LaH3 (Fm-3m)
functional: GGA-PBE
formation energy: -0.6 eV per atom

Ac3CaH11 (R3m)
functional: r2SCAN meta-GGA
formation energy: -0.7 eV per atom

Pd2CaGe2 (I4/mmm)
functional: r2SCAN+rVV10
formation energy: -0.7 eV per atom

SnOBr2 (C2/m)
functional: r2SCAN+rVV10
formation energy: -1.1 eV per atom

CuTe2Cl (P2_1/c)
functional: r2SCAN+rVV10
formation energy: -0.4 eV per atom

In2Ta2C (P-3m1)
functional: r2SCAN meta-GGA
formation energy: -0.2 eV per atom

HfRb2O3 (Pnma)
functional: HSE06 hybrid DFT
formation energy: -2.5 eV per atom

InAsO4·H2O (P-1)
functional: r2SCAN meta-GGA
formation energy: -1.4 eV per atom

ErTl3TeO6 (R-3c)
functional: r2SCAN meta-GGA
formation energy: -1.5 eV per atom

As2O3 (arsenic trioxide) (Cmc2_1)
functional: r2SCAN meta-GGA
formation energy: -1.2 eV per atom
measured: As2O3 (phase not stated): formation enthalpy = -657 kJ/mol, or -1.36 eV/atom (298 K)

Au3Y2BaGe3 (P3m1)
functional: GGA-PBE
formation energy: -0.8 eV per atom

CuBiTe2 (P6_3mc)
functional: r2SCAN+rVV10
formation energy: -0.1 eV per atom
measured: CuBiTe2 (phase not stated): formation enthalpy = -61.3 kJ/mol (298 K, EMF)

Au2AgTh (P6_3/mmc)
functional: r2SCAN meta-GGA
formation energy: -0.6 eV per atom

TaSbO5 (Cc)
functional: r2SCAN meta-GGA
formation energy: -2.3 eV per atom

Zn2Be4Ca3As6 (P-3m1)
functional: r2SCAN+rVV10
formation energy: -0.8 eV per atom

NiErBC (P4/nmm)
functional: r2SCAN meta-GGA
formation energy: -0.6 eV per atom

KAg2 (P63/mmc)
functional: r2SCAN meta-GGA
formation energy: 0.0 eV per atom

ThCuP2 (P4/nmm)
functional: r2SCAN meta-GGA
formation energy: -1.0 eV per atom

α-Zn2BaAs2 (Pnma)
functional: r2SCAN meta-GGA
formation energy: -0.8 eV per atom

Ti2LiS4 (P3m1)
functional: r2SCAN+rVV10
formation energy: -1.6 eV per atom

SnLaI (I4/mmm)
functional: r2SCAN+rVV10
formation energy: -1.3 eV per atom

Al8Cu4Sm (I4/mmm)
functional: r2SCAN meta-GGA
formation energy: -0.3 eV per atom

Rh2AlH2 (I4/mmm)
functional: GGA-PBE
formation energy: -0.4 eV per atom

SmPtCu4 (F-43m)
functional: r2SCAN meta-GGA
formation energy: -0.4 eV per atom

MnNi3Ga3Si2 (Cm)
functional: r2SCAN meta-GGA
formation energy: -0.3 eV per atom

CuSrSF (P4/nmm)
functional: r2SCAN meta-GGA
formation energy: -2.3 eV per atom

Cu3Gd2 (I4/mmm)
functional: r2SCAN meta-GGA
formation energy: -0.1 eV per atom

Cu3Ni2Y (P6/mmm)
functional: r2SCAN meta-GGA
formation energy: -0.2 eV per atom

ZrPbSi2O8 (I-4)
functional: r2SCAN+rVV10
formation energy: -2.7 eV per atom

K4O5S (I-4)
functional: r2SCAN meta-GGA
formation energy: -1.7 eV per atom

TiLaGe (I4/mmm)
functional: r2SCAN+rVV10
formation energy: -0.7 eV per atom

Ba3In2N2 (Cmcm)
functional: r2SCAN+rVV10
formation energy: -0.6 eV per atom